DFT results

[ωB97X-D3(BJ)] gaseous AgI⁺, doublet, cation of: silver monoiodide: vibrational zero-point energy = 0.010 eV, harmonic vibrational wavenumber = 162 cm-1
[ωB97X-D3(BJ)] gaseous SiMeF2⁻, singlet, anion of: difluoro(methyl)silicon: vibrational zero-point energy = 1.097 eV, ω_min (harmonic) = 129 cm-1, highest harmonic frequency ω_max = 3090 cm-1
[ωB97X-D3(BJ)] gaseous Ta(NtBu)Br⁺, doublet, cation of: bromo(tert-butylimido)tantalum: vibrational zero-point energy = 3.493 eV
[ωB97X-D3(BJ)] gaseous RhH(CO)4⁺, doublet, cation of: tetracarbonylhydridorhodium: vibrational zero-point energy = 1.096 eV
[ωB97X-D3(BJ)] gaseous Zn(OMe)2⁺, doublet, cation of: dimethoxozinc: vibrational zero-point energy = 2.187 eV
[ωB97X-D3(BJ)] gaseous AlCl2(dmp)⁻, doublet, anion of: dichloro(3-dimethylaminopropyl)aluminium (remark: the ion is at best metastable): vibrational zero-point energy = 4.646 eV
[ωB97X-D3(BJ)] gaseous HfBr(NMe2)2⁻, singlet, anion of: bromobis(dimethylamido)hafnium: vibrational zero-point energy = 4.419 eV
[ωB97X-D3(BJ)] gaseous SnBr3⁺, singlet, cation of: tin tribromide: vibrational zero-point energy = 0.073 eV
[ωB97X-D3(BJ)] gaseous Mo(CO)4(PMe3)⁺, doublet, cation of: tetracarbonyl(trimethylphosphine)molybdenum: vibrational zero-point energy = 4.036 eV
[ωB97X-D3(BJ)] gaseous NbI2⁻, quintet, anion of: niobium diiodide: vibrational zero-point energy = 0.025 eV
[ωB97X-D3(BJ)] gaseous Sn(NEtMe)⁺, singlet, cation of: (ethylmethylamido)tin: vibrational zero-point energy = 3.009 eV
[ωB97X-D3(BJ)] gaseous Mo(CO)(NH3), name: ammine(carbonyl)molybdenum: vibrational zero-point energy = 1.210 eV, ω_min (harmonic) = 60 cm-1, highest harmonic frequency ω_max = 3597 cm-1
[ωB97X-D3(BJ)] gaseous AlMe3(PH3)⁺, doublet, cation of: trimethyl(phosphine)aluminium: vibrational zero-point energy = 3.608 eV
[ωB97X-D3(BJ)] gaseous RhCl(CO), name: carbonylchlororhodium (remark: a ground state's spin is unsure): vibrational zero-point energy = 0.243 eV, ω_min (harmonic) = 63 cm-1, highest harmonic frequency ω_max = 2191 cm-1
[ωB97X-D3(BJ)] gaseous Ir(C5Me5)(CO)⁺, doublet, cation of: carbonyl(pentamethylcyclopentadienyl)iridium: vibrational zero-point energy = 6.315 eV
[ωB97X-D3(BJ)] gaseous W(CO)5(NCMe)⁻, doublet, in loosely held pieces, anion of: (acetonitrile)pentacarbonyltungsten: vibrational zero-point energy = 2.355 eV
[ωB97X-D3(BJ)] gaseous ZrF4, name: zirconium tetrafluoride: vibrational zero-point energy = 0.221 eV, ω_min (harmonic) = 161 cm-1, highest harmonic frequency ω_max = 682 cm-1
[ωB97X-D3(BJ)] gaseous IrCl(PF3)⁺, doublet, cation of: chloro(trifluorophosphine)iridium: vibrational zero-point energy = 0.350 eV, ω_min (harmonic) = 28 cm-1, highest harmonic frequency ω_max = 1041 cm-1
[ωB97X-D3(BJ)] gaseous Ir(PF3)2, name: bis(trifluorophosphine)iridium: vibrational zero-point energy = 0.589 eV
[ωB97X-D3(BJ)] gaseous TiBr, name: titanium monobromide: vibrational zero-point energy = 0.019 eV, harmonic vibrational wavenumber = 312 cm-1
[ωB97X-D3(BJ)] gaseous SiH2(OSiH3)⁻, singlet, anion of: dihydrido(siloxo)silicon: vibrational zero-point energy = 1.190 eV, ω_min (harmonic) = 76 cm-1, highest harmonic frequency ω_max = 2192 cm-1
[ωB97X-D3(BJ)] gaseous Mn(OH)⁻, sextet, anion of: hydroxomanganese: vibrational zero-point energy = 0.299 eV
[ωB97X-D3(BJ)] gaseous BMe2(OH2)⁺, singlet, cation of: aquadimethylboron: vibrational zero-point energy = 2.825 eV
[ωB97X-D3(BJ)] gaseous GeH3I, name: iodogermane: vibrational zero-point energy = 0.661 eV, ω_min (harmonic) = 271 cm-1, highest harmonic frequency ω_max = 2217 cm-1
[ωB97X-D3(BJ)] gaseous MoCpBr⁺, quartet, cation of: bromo(cyclopentadienyl)molybdenum: vibrational zero-point energy = 2.354 eV
[ωB97X-D3(BJ)] gaseous GaH2(NHMe), name: dihydrido(methylamido)gallium: vibrational zero-point energy = 1.855 eV
[ωB97X-D3(BJ)] gaseous ZrF4(CO), name: carbonyltetrafluorozirconium: vibrational zero-point energy = 0.409 eV, ω_min (harmonic) = 58 cm-1, highest harmonic frequency ω_max = 2301 cm-1
[ωB97X-D3(BJ)] gaseous SbH2(OMe)⁻, doublet, anion of: dihydrido(methoxo)antimony: vibrational zero-point energy = 1.429 eV, ω_min (harmonic) = 159 cm-1, highest harmonic frequency ω_max = 2944 cm-1
[ωB97X-D3(BJ)] gaseous TaO2H⁻, doublet, anion of: hydridodioxotantalum: vibrational zero-point energy = 0.295 eV
[ωB97X-D3(BJ)] gaseous CoCl2(OH2)⁻, triplet, in loosely held pieces, anion of: aquadichlorocobalt: vibrational zero-point energy = 0.707 eV, highest harmonic frequency ω_max = 3840 cm-1
[ωB97X-D3(BJ)] gaseous IrHF2⁺, quartet, cation of: difluorohydridoiridium: vibrational zero-point energy = 0.310 eV
[ωB97X-D3(BJ)] gaseous InH3(C2H4)⁻, doublet, anion of: (ethylene)trihydridoindium: vibrational zero-point energy = 1.825 eV